Within r²SCAN ΔSCF on r²SCAN+rVV10 geometries, a surface Al atom (bonded to 4 O and F, and to O of the adsorbate; 1.8 Å below the adsorbate-free surface's top heavy atom) beside intact adsorbed RuO4 on amorphous Al2O3 with 7.2 F per nm² (coverage 0.90 per nm²) (remark: its lab check passed, but had no case like this; one small patch, and a learned potential made the glass; the surface is metastable, as it has a lower form; its calibration, in a metal, may not carry over) is found to have an Al 2p3/2 binding energy (referenced to the vacuum level of the adsorbate-free surface, calibrated to one measured line) of 81.85 eV. Within PBEsol ΔSCF on r²SCAN+rVV10 geometries, a surface Al atom (bonded to 3 N, and to N of the adsorbate; 0.1 Å above the adsorbate-free surface's top heavy atom; one of 3 alike) beside reacted Hf(NEtMe)4 (split into C9H24HfN3 (on Al and N) and C3H8N (on Al)) on clean (101̄0) surface of AlN (adsorption density 0.59 nm⁻²) (remark: its lab check passed, but had no case like this; its calibration, in a metal, may not carry over; other products may be lower) is found to have an Al 2p3/2 binding energy (referenced to the vacuum level of the adsorbate-free surface, calibrated to one measured line) of 77.87 eV. A surface Al atom (bonded to 6 Al, and to C of the adsorbate; 0.6 Å above the adsorbate-free surface's top heavy atom) beside the adsorbed product of the step AlMe2(OiPr) → AlMe(OiPr)* + Me* on bare Al(111) surface (adsorption density 0.91 nm⁻²) was studied in PBEsol ΔSCF on r²SCAN+rVV10 geometries (remark: its lab check passed, but had no case like this; the product may have lower forms), where its Al 2p3/2 core-level binding energy relative to E_F (calibrated against one experimental peak) equals 72.61 eV and its Al 2p3/2 binding energy shift relative to the substrate peak equals -0.03 eV. Within HSE06 ΔSCF on r²SCAN+rVV10 geometries, an Al atom (bonded to 3 C, and to O of the surface) of intact adsorbed AlEt3 on dehydrated amorphous SiO₂ surface exposing strained silicon atoms and bearing 1.4 free OH groups per square nanometer (adsorption density 0.69 nm⁻²) (remark: its lab check passed, but had no case like this; one small patch, and a learned potential made the glass; the surface is metastable, as it has a lower form; its calibration, in a metal, may not carry over; at best metastable, as a reacted form is lower) is found to have an Al 2p3/2 binding energy (referenced to the vacuum level of the adsorbate-free surface, calibrated to one measured line) of 77.59 eV.